r2SCAN+rVV10 with independent particles and G0W0's gap, at 589 nm run on MoW3Pd2Zn2S16 (Cmm2), gap: G0W0, wavelength: 589, thickness: 500 finished: sub-direct-gap refractive index n(589 nm) = 2.57, double refraction at 589 nm (if that is longer than the direct-gap wavelength) = 0.469
r2SCAN with independent particles and HSE06's gap, at 589 nm run on pyrochlore Sc2Ge2O7, gap: HSE06, wavelength: 589, thickness: 500 finished: sub-direct-gap refractive index n(589 nm) = 2.02, double refraction at 589 nm (if that is longer than the direct-gap wavelength) = 0.000
r2SCAN+rVV10 with independent particles and HSE06's gap, at 589 nm run on Tl4Y7UCl28 (P1), gap: HSE06, wavelength: 589, thickness: 500 finished: sub-direct-gap refractive index n(589 nm) = 1.90, double refraction at 589 nm (if that is longer than the direct-gap wavelength) = 0.059
r2SCAN+rVV10 with independent particles and G0W0's gap, at 589 nm run on Ga5O6N (C2/m), gap: G0W0, wavelength: 589, thickness: 500 finished: sub-direct-gap refractive index n(589 nm) = 1.91, double refraction at 589 nm (if that is longer than the direct-gap wavelength) = 0.026
r2SCAN with independent particles and HSE06's gap, at 589 nm run on Gd8Si4O19 (P1), gap: HSE06, wavelength: 589, thickness: 500 finished: sub-direct-gap refractive index n(589 nm) = 1.93, double refraction at 589 nm (if that is longer than the direct-gap wavelength) = 0.040
r2SCAN+rVV10 with independent particles and HSE06's gap, at 589 nm run on LiF (Fm-3m), gap: HSE06, wavelength: 589, thickness: 500 finished: sub-direct-gap refractive index n(589 nm) = 1.39, double refraction at 589 nm (if that is longer than the direct-gap wavelength) = 0.000
r2SCAN with independent particles and HSE06's gap, at 589 nm run on AlMg2CaSrLiN4 (P2/m), gap: HSE06, wavelength: 589, thickness: 500 finished: sub-direct-gap refractive index n(589 nm) = 2.26, double refraction at 589 nm (if that is longer than the direct-gap wavelength) = 0.081
r2SCAN with independent particles and HSE06's gap, at 589 nm run on CuGa2O6P (C2/c), gap: HSE06, wavelength: 589, thickness: 500 finished: sub-direct-gap refractive index n(589 nm) = 1.55, double refraction at 589 nm (if that is longer than the direct-gap wavelength) = 0.113